Computed values

compound  symmetry  theory  transverse speed of sound in a polycrystal [km/s]  elastic Debye temperature [K]
Sr2Ag3AuAl6  P-6m2  PET-OMAD-S (machine-learned potential)  2.676  328.1
Si4GeSn3  Cmm2  DFT (LDA)  3.102  353.2